Simulation summary

Al2PSb [R3m] / hybrid DFT (HSE06) / calculated bandgap 1.07 eV
Br3Cl3Na2Te [No. 8] / DFT-PBEsol / calculated bandgap 2.27 eV